Calculated properties

* NO on S's site in free-standing monolayer 1T-SnS2: rev-vdW-DF2 (remark: a further charge may be stable) favored charge state with the Fermi energy at the gap centre 0.00 e
* single Mn atom adsorbed on a suspended 2H-MoS2 monolayer: r2SCAN+rVV10 favored charge state with the Fermi energy at the gap centre 1 e
* substitutional defect Pb_Se in an unsupported 2H-MoSe2 sheet one monolayer thick: rev-vdW-DF2 favored charge state with the Fermi energy at the gap centre 0.00 e
* C on an outer site of N in free-standing monolayer MoSi2N4: HSE06 hybrid DFT favored charge state with the Fermi energy at the gap centre -1 e, highest stable charge state 0.00 e, most negative thermodynamically stable charge -1 e
* Mo substituting for W in an isolated 2H-WS2 monolayer biaxially stretched by 4%: HSE06 hybrid DFT favored charge state with the Fermi energy at the gap centre 0.00 e, q of the only stable charge state 0.00 e
* free-standing GaS monolayer with an N adatom: r2SCAN+rVV10 favored charge state with the Fermi energy at the gap centre 0.00 e
* substitutional defect Ti_W in an unsupported 2H-WTe2 sheet one monolayer thick: r2SCAN+rVV10 favored charge state with the Fermi energy at the gap centre -1 e
* S on Sb's site in free-standing monolayer antimonene (buckled honeycomb): HSE06 hybrid DFT favored charge state with the Fermi energy at the gap centre 0.00 e, highest stable charge state 1 e, most negative thermodynamically stable charge -1 e
* freestanding monolayer h-BN with Zr substituted at the B site: rev-vdW-DF2 favored charge state with the Fermi energy at the gap centre 0.00 e
* single Cs atom adsorbed on a suspended 2H-WSe2 monolayer: HSE06 hybrid DFT favored charge state with the Fermi energy at the gap centre 1 e, highest stable charge state 1 e, most negative thermodynamically stable charge 0.00 e